attack of aqueous F⁻ that breaks the Ge–Ge bond of the SiGe cluster model GeH(GeH3)(SiH3)-GeH3, 3 further explicit waters, etchant at 1 mol/L, direct path with no adduct; ωB97M-V/SMD//B3LYP-D4 (remark: this method missed its lab check; ωB97M-V's barriers for Ge and SiGe are far above those from measured etch rates); gas-phase electronic energy component of the Gibbs free energy of activation at 25 °C 44.0 kJ/mol; continuum solvation term of the activation Gibbs energy ΔG‡ at 25 °C 72.4 kJ/mol; zero-point component ΔE_ZPE of the Gibbs activation energy at 25 °C -8.7 kJ/mol; thermal enthalpy contribution to the Gibbs free energy of activation at 25 °C 0.1 kJ/mol; -TΔS term in the Gibbs free energy barrier at 25 °C 55.6 kJ/mol
Si–O bond scission by H3PO4 in water for the SiH3–OSiH3 cluster model of hydrogen silsesquioxane (HSQ), 3 further explicit waters, etchant at 1 mol/L, direct path with no adduct; ωB97M-V/SMD//B3LYP-D4 (remark: this method missed its lab check; a lower path may exist); gas-phase electronic energy component of the Gibbs free energy of activation at 25 °C -20.3 kJ/mol; continuum solvation term of the activation Gibbs energy ΔG‡ at 25 °C 29.2 kJ/mol; zero-point component ΔE_ZPE of the Gibbs activation energy at 25 °C 0.1 kJ/mol; thermal enthalpy contribution to the Gibbs free energy of activation at 25 °C -3.1 kJ/mol; -TΔS term in the Gibbs free energy barrier at 25 °C 56.4 kJ/mol
aqueous cleavage of the Ge-O bond of Ge(GeH3)3-OH (a cluster model of germanium) by HF2⁻, 3 further explicit waters, etchant at 1 mol/L, associative path; ωB97M-V/SMD//B3LYP-D4 (remark: this method missed its lab check); gas-phase electronic energy component of the Gibbs free energy of activation at 25 °C -43.3 kJ/mol; continuum solvation term of the activation Gibbs energy ΔG‡ at 25 °C 46.9 kJ/mol; zero-point component ΔE_ZPE of the Gibbs activation energy at 25 °C -3.1 kJ/mol; thermal enthalpy contribution to the Gibbs free energy of activation at 25 °C 0.5 kJ/mol; -TΔS term in the Gibbs free energy barrier at 25 °C 54.2 kJ/mol
aqueous-phase hydrolysis of the In-Sb linkage by water in the In(OH)2(H2O)-SbH2 cluster representing InSb, 3 further explicit waters, in pure water, hydrolysis; ωB97M-V/SMD//B3LYP-D4 (remark: this method missed its lab check; the metal has fewer neighbors than in many solids, so may react far more easily than its film; the metal may hold too few waters; ωB97M-V's barriers on metals are below measured ones); gas-phase electronic energy component of the Gibbs free energy of activation at 25 °C 194.4 kJ/mol; continuum solvation term of the activation Gibbs energy ΔG‡ at 25 °C -44.2 kJ/mol; zero-point component ΔE_ZPE of the Gibbs activation energy at 25 °C -20.1 kJ/mol; thermal enthalpy contribution to the Gibbs free energy of activation at 25 °C 0.0 kJ/mol; -TΔS term in the Gibbs free energy barrier at 25 °C -0.3 kJ/mol
aqueous Si–N bond cleavage in SiF3-N(SiH3)2 (Si3N4 cluster model) by H2O with the assistance of NH3, 3 further explicit waters, etchant at 1 mol/L, associative path; ωB97M-V/SMD//B3LYP-D4 (remark: this method missed its lab check; ωB97M-V's Si-N barriers are far below those from measured etch rates); gas-phase electronic energy component of the Gibbs free energy of activation at 25 °C 63.1 kJ/mol; continuum solvation term of the activation Gibbs energy ΔG‡ at 25 °C 8.5 kJ/mol; zero-point component ΔE_ZPE of the Gibbs activation energy at 25 °C -14.1 kJ/mol; thermal enthalpy contribution to the Gibbs free energy of activation at 25 °C -1.3 kJ/mol; -TΔS term in the Gibbs free energy barrier at 25 °C 1.8 kJ/mol
OH⁻-mediated In–As bond scission in the InAs model cluster In(OH)2(H2O)-AsH2 in water, 3 further explicit waters, etchant at 1 mol/L, hydrolysis; ωB97M-V/SMD//B3LYP-D4 (remark: this method missed its lab check; the metal has fewer neighbors than in many solids, so may react far more easily than its film; the metal may hold too few waters; ωB97M-V's barriers on metals are below measured ones); gas-phase electronic energy component of the Gibbs free energy of activation at 25 °C 102.3 kJ/mol; continuum solvation term of the activation Gibbs energy ΔG‡ at 25 °C 20.2 kJ/mol; zero-point component ΔE_ZPE of the Gibbs activation energy at 25 °C -14.4 kJ/mol; thermal enthalpy contribution to the Gibbs free energy of activation at 25 °C -1.5 kJ/mol; -TΔS term in the Gibbs free energy barrier at 25 °C 3.9 kJ/mol
In–N bond cleavage in In(OH)2(H2O)-NHIn(OH)2(H2O) (a cluster model of InN) by HF together with H3O⁺ in aqueous solution, 3 further explicit waters, etchant at 1 mol/L, its parts already together, a path on which the metal first binds the new group; ωB97M-V/SMD//B3LYP-D4 (remark: this method missed its lab check; the metal has fewer neighbors than in many solids, so may react far more easily than its film; the metal may hold too few waters; ωB97M-V's barriers on metals are below measured ones; forms with a further bridge, which can be much lower, were left out); gas-phase electronic energy component of the Gibbs free energy of activation at 25 °C 87.6 kJ/mol; continuum solvation term of the activation Gibbs energy ΔG‡ at 25 °C -10.4 kJ/mol; zero-point component ΔE_ZPE of the Gibbs activation energy at 25 °C -7.1 kJ/mol; thermal enthalpy contribution to the Gibbs free energy of activation at 25 °C -0.5 kJ/mol; -TΔS term in the Gibbs free energy barrier at 25 °C 0.1 kJ/mol
aqueous oxidation of the Si-H bond of Si(BH3⁻)(SiH3)(OH)-H (a cluster model of silicon with boron) by HO2⁻, 3 further explicit waters, etchant at 1 mol/L, multistep oxidation; ωB97M-V/SMD//B3LYP-D4 (remark: this method missed its lab check; continuum solvation is poor at so high a charge); gas-phase electronic energy component of the Gibbs free energy of activation at 25 °C 228.7 kJ/mol; continuum solvation term of the activation Gibbs energy ΔG‡ at 25 °C -194.0 kJ/mol; zero-point component ΔE_ZPE of the Gibbs activation energy at 25 °C 4.7 kJ/mol; thermal enthalpy contribution to the Gibbs free energy of activation at 25 °C -1.0 kJ/mol; -TΔS term in the Gibbs free energy barrier at 25 °C 53.8 kJ/mol
aqueous-phase hydrolysis of the Ge-Si linkage by water in the Ge(GeH3)2(OH)-SiH3 cluster representing SiGe, 3 further explicit waters, in pure water, direct path with no adduct; ωB97M-V/SMD//B3LYP-D4 (remark: this method missed its lab check; ωB97M-V's barriers for Ge and SiGe are far above those from measured etch rates); gas-phase electronic energy component of the Gibbs free energy of activation at 25 °C 145.8 kJ/mol; continuum solvation term of the activation Gibbs energy ΔG‡ at 25 °C -23.6 kJ/mol; zero-point component ΔE_ZPE of the Gibbs activation energy at 25 °C -0.9 kJ/mol; thermal enthalpy contribution to the Gibbs free energy of activation at 25 °C -0.5 kJ/mol; -TΔS term in the Gibbs free energy barrier at 25 °C 46.3 kJ/mol
aqueous cleavage of the Si-O bond of Si(OH)2-O in the ring Si(OH)2O(Si(OH)2O)2 (a cluster model of strained SiO2) by F⁻, 3 further explicit waters, etchant at 1 mol/L, associative path; ωB97M-V/SMD//B3LYP-D4 (remark: this method missed its lab check); gas-phase electronic energy component of the Gibbs free energy of activation at 25 °C 0.9 kJ/mol; continuum solvation term of the activation Gibbs energy ΔG‡ at 25 °C 40.9 kJ/mol; zero-point component ΔE_ZPE of the Gibbs activation energy at 25 °C 3.9 kJ/mol; thermal enthalpy contribution to the Gibbs free energy of activation at 25 °C -2.8 kJ/mol; -TΔS term in the Gibbs free energy barrier at 25 °C 7.4 kJ/mol
the aqueous cleavage of the Si-N bond of Si(NH2)-NH at a corner of the cage Si4(NH)6, whose other corners bear H (a cluster model of silicon nitride) by water (helped by H3PO4), 3 further explicit waters, etchant at 1 mol/L, associative path; ωB97M-V/SMD//B3LYP-D4 (remark: this method missed its lab check; ωB97M-V's Si-N barriers are far below those from measured etch rates); gas-phase electronic energy component of the Gibbs free energy of activation at 25 °C -6.9 kJ/mol; continuum solvation term of the activation Gibbs energy ΔG‡ at 25 °C 14.2 kJ/mol; zero-point component ΔE_ZPE of the Gibbs activation energy at 25 °C 4.2 kJ/mol; thermal enthalpy contribution to the Gibbs free energy of activation at 25 °C -3.0 kJ/mol; -TΔS term in the Gibbs free energy barrier at 25 °C 6.5 kJ/mol
Si etch reaction in which HF(aq) and H3O⁺(aq) cleave the Si-Si bond of the model cluster Si(SiH3)2(OH)-SiH3, 3 further explicit waters, etchant at 1 mol/L, its parts already together, associative path; ωB97M-V/SMD//B3LYP-D4 (remark: this method missed its lab check); gas-phase electronic energy component of the Gibbs free energy of activation at 25 °C 143.3 kJ/mol; continuum solvation term of the activation Gibbs energy ΔG‡ at 25 °C -92.3 kJ/mol; zero-point component ΔE_ZPE of the Gibbs activation energy at 25 °C 13.6 kJ/mol; thermal enthalpy contribution to the Gibbs free energy of activation at 25 °C -0.6 kJ/mol; -TΔS term in the Gibbs free energy barrier at 25 °C 55.0 kJ/mol